Calculated properties

* (100)-oriented intermetallic AuCu<sub>3</sub> surface [I4/mmm], film thickness 5.6 Å: r2SCAN+SOC (remark: doubtful) density of states within about 0.2 eV of the Fermi level 0.284 states/eV per atom
* TaHfSe<sub>2</sub>Te<sub>2</sub> [C2/m], free-standing 2D crystal, number of layers: 1: r2SCAN+D3(BJ)-ATM (remark: doubtful) density of states within about 0.2 eV of the Fermi level 0.478 states/eV per atom
* (100)-oriented intermetallic Pd<sub>3</sub>Au surface [I4/mmm], film thickness 9.8 Å: r2SCAN density of states within about 0.2 eV of the Fermi level 1.466 states/eV per atom
* Si4C [I41/amd], (110) surface, 9.9 Å film: HSE12s density of states within about 0.2 eV of the Fermi level 0.172 states/eV per atom
* (100)-oriented intermetallic V<sub>2</sub>PtNi<sub>8</sub> surface [C2/m], film thickness 12.4 Å: WC density of states within about 0.2 eV of the Fermi level 1.148 states/eV per atom
* (110)-oriented intermetallic FePtCu surface [Imm2], film thickness 8.6 Å: r2SCAN density of states within about 0.2 eV of the Fermi level 0.590 states/eV per atom, spin polarisation near the Fermi level -42.06 %, largest spin moment on one atom 3.343 μB
* (110)-oriented intermetallic MnIr<sub>4</sub> surface [I4/m], film thickness 8.5 Å: HSE06 (remark: not the ground state) density of states within about 0.2 eV of the Fermi level 0.485 states/eV per atom, spin polarisation near the Fermi level 3.53 %, largest spin moment on one atom 4.104 μB
* TaMoB [Cmcm]: HSE06 density of states within about 0.2 eV of the Fermi level 0.258 states/eV per atom